DFT results

| Crystal | Symmetry | Functional | Result |
|---|---|---|---|
| Al4As2O9 | Pbam | r2SCAN | As-site Vzz -26.3 ×10²¹ V/m²; η of the EFG at As 0.04; As quadrupolar coupling constant CQ (absolute value) 198 MHz; frequency of the uppermost As NQR line 99.0 MHz |
| C9H7AgBF4N7 | P2_1/m | r²SCAN+rVV10 | band-gap shift per unit pressure -52.3 meV/GPa; computed bandgap volume deformation potential αV 1.03 eV; computed hydrostatic deformation potential of the lowest direct gap (dE/d ln V) 1.05 eV; modulus of hydrostatic compression 19.8 GPa |
| Pd4BaAs2 | Cmmm | r2SCAN | avg. Im ε_inter for λ from 800 to 2500 nm 19 |
| PtIrMg2 | Fm-3m | r2SCAN | real relative permittivity (n² − k²) at 633 nm -13; imaginary part of the dielectric function at 633 nm 18 |